[r2SCAN + harmonic transition-state theory] near-interface V_N in a pseudomorphic Al0.25Ga0.75N/GaN(0001) heterostructure, 4.2 Å into the GaN from interface 1, the Ga face, (0001), of GaN against Al0.25Ga0.75N, total charge +2, reaction: H in the N vacancy → the vacancy + H on a nearby anion (remark: one path at one site in one model; the products have a lower arrangement; only H's modes are counted; no tunnelling; not checked against measurements): kinetic isotope effect on the reverse rate constant, k_H/k_D, at 125 °C = 4.0, kinetic isotope effect on the reverse rate constant, k_H/k_D, at 400 °C = 2.4
[r2SCAN + harmonic transition-state theory] O vacancy near the amorphous Hf0.5Zr0.5O2/amorphous SiO2 interface, 1.2 Å into the amorphous Hf0.5Zr0.5O2 from interface 1, total charge 0, reaction: the O vacancy + H2 → 2 H on its cations (remark: one path at one site in one model; the H2 is bound to the site; only H's modes are counted; no tunnelling; not checked against measurements): kinetic isotope effect on the reverse rate constant, k_H/k_D, at 125 °C = 1.8, kinetic isotope effect on the reverse rate constant, k_H/k_D, at 400 °C = 1.5